Simulation summary

Within r2SCAN, monoclinic PtCo2Sc (Pm, monoclinic) (remark: the magnetic order is undecided) is found to have a maximum local magnetic moment of 1.96 μ_B, a μ0M of 0.71 T, a magnitude of the spin polarization at the Fermi level of 38 % and a FM stabilisation energy against the most favourable competing order of 0.0 meV per magnetic atom.
Within r2SCAN, LiMgSc3V2N6 (R3m) is found to have a maximum local magnetic moment of 1.39 μ_B, a μ0M of 0.01 T, a magnitude of the spin polarization at the Fermi level of 43 % and a FM stabilisation energy against the most favourable competing order of -97 meV per magnetic atom.
tetragonal Ga3Co2 (I4/mmm, tetragonal) was studied in r2SCAN (remark: the magnetic order is undecided), where its maximum local magnetic moment equals 1.63 μ_B, its μ0M equals 0.24 T, its magnitude of the spin polarization at the Fermi level equals 21 % and its FM stabilisation energy against the most favourable competing order equals 1 meV per magnetic atom.
orthorhombic lithium iron nitride (Ibam, orthorhombic) was studied in r2SCAN, where its maximum local magnetic moment equals 2.97 μ_B, its μ0M equals 0.00 T and its FM stabilisation energy against the most favourable competing order equals -747.4 meV per magnetic atom.
Within r2SCAN, tetragonal OsMn3B (P4mm, tetragonal) is found to have a maximum local magnetic moment of 2.79 μ_B, a μ0M of 0.00 T, a magnitude of the spin polarization at the Fermi level of 0.00 % and a FM stabilisation energy against the most favourable competing order of -165 meV per magnetic atom.
Within r2SCAN, Ca3Zr4As3 (P4/nbm) (remark: the magnetic order is undecided) is found to have a maximum local magnetic moment of 0.05 μ_B, a μ0M of 0.02 T and a magnitude of the spin polarization at the Fermi level of 4 %.
rhombohedral Fe6GeO8 (R-3, rhombohedral) was studied in r²SCAN+U, where its maximum local magnetic moment equals 3.43 μ_B, its μ0M equals 0.00 T and its FM stabilisation energy against the most favourable competing order equals -35 meV per magnetic atom.
NiIr7 (Fm-3m) was studied in r2SCAN, where its maximum local magnetic moment equals 1.15 μ_B, its μ0M equals 0.27 T, its magnitude of the spin polarization at the Fermi level equals 12 % and its FM stabilisation energy against the most favourable competing order equals 200 meV per magnetic atom.
Within r2SCAN, NaAgBiSnO6 (C2) is found to have a maximum local magnetic moment of 0.32 μ_B, a μ0M of 0.00 T and a FM stabilisation energy against the most favourable competing order of -37.7 meV per magnetic atom.
Within r²SCAN+U, FeOsO4 (I41md) is found to have a maximum local magnetic moment of 3.90 μ_B, a μ0M of 0.00 T and a FM stabilisation energy against the most favourable competing order of -84 meV per magnetic atom.
orthorhombic Pd5CoSe4 (I222, orthorhombic) was studied in r2SCAN (remark: the magnetic order is undecided), where its maximum local magnetic moment equals 1.41 μ_B, its μ0M equals 0.00 T, its magnitude of the spin polarization at the Fermi level equals 0.00 % and its FM stabilisation energy against the most favourable competing order equals -4 meV per magnetic atom.
Within r²SCAN+U, MgMnScO4 (C2/c) is found to have a maximum local magnetic moment of 3.34 μ_B, a μ0M of 0.00 T and a FM stabilisation energy against the most favourable competing order of -29 meV per magnetic atom.
Within r²SCAN+rVV10, YMoSe3 (C2/m) is found to have a maximum local magnetic moment of 1.05 μ_B, a μ0M of 0.00 T and a FM stabilisation energy against the most favourable competing order of -142 meV per magnetic atom.
trigonal Cu2WScC (P3, trigonal) was studied in r2SCAN (remark: the magnetic order is undecided), where its maximum local magnetic moment equals 0.37 μ_B, its μ0M equals 0.03 T and its magnitude of the spin polarization at the Fermi level equals 1 %.
hexagonal Co2MnYB2 (P6/mmm, hexagonal) was studied in r2SCAN (remark: the magnetic order is undecided), where its maximum local magnetic moment equals 2.29 μ_B, its μ0M equals 0.17 T, its magnitude of the spin polarization at the Fermi level equals 6 % and its FM stabilisation energy against the most favourable competing order equals -6 meV per magnetic atom.
triclinic Cu2SiO5 (P-1, triclinic) was studied in r2SCAN, where its maximum local magnetic moment equals 0.61 μ_B, its μ0M equals 0.00 T and its FM stabilisation energy against the most favourable competing order equals -47 meV per magnetic atom.
orthorhombic Hf2MnCaSe6 (P212121, orthorhombic) was studied in r2SCAN (remark: the magnetic order is undecided), where its maximum local magnetic moment equals 4.36 μ_B, its μ0M equals 0.00 T and its FM stabilisation energy against the most favourable competing order equals -3 meV per magnetic atom.
tetragonal SnMn4NbTiSb (P4/mmm, tetragonal) was studied in r2SCAN, where its maximum local magnetic moment equals 3.47 μ_B, its μ0M equals 0.95 T and its magnitude of the spin polarization at the Fermi level equals 30 %.
orthorhombic GaSc2B2 (Pmm2, orthorhombic) was studied in r2SCAN, where its maximum local magnetic moment equals 0.38 μ_B, its μ0M equals 0.00 T, its magnitude of the spin polarization at the Fermi level equals 0.00 % and its FM stabilisation energy against the most favourable competing order equals -5 meV per magnetic atom.
orthorhombic Al2AgO4 (Pnnm, orthorhombic) was studied in r2SCAN, where its maximum local magnetic moment equals 0.49 μ_B, its μ0M equals 0.00 T and its FM stabilisation energy against the most favourable competing order equals -22 meV per magnetic atom.
hexagonal Ti2SrH6 (P63/mmc, hexagonal) was studied in r2SCAN, where its maximum local magnetic moment equals 0.84 μ_B, its μ0M equals 0.00 T and its magnitude of the spin polarization at the Fermi level equals 0.00 %.
Within r2SCAN, trigonal Sc4B (P-3m1, trigonal) (remark: the magnetic order is undecided) is found to have a maximum local magnetic moment of 0.56 μ_B, a μ0M of 0.23 T, a magnitude of the spin polarization at the Fermi level of 5 % and a FM stabilisation energy against the most favourable competing order of 2 meV per magnetic atom.
monoclinic Sc2Mn2S5 (P2/c, monoclinic) was studied in r²SCAN+rVV10, where its maximum local magnetic moment equals 3.84 μ_B, its μ0M equals 0.00 T and its FM stabilisation energy against the most favourable competing order equals -422 meV per magnetic atom.
Within r²SCAN+rVV10, orthorhombic TiCoLa2S5 (Cmc21, orthorhombic) is found to have a maximum local magnetic moment of 1.76 μ_B and a μ0M of 0.00 T.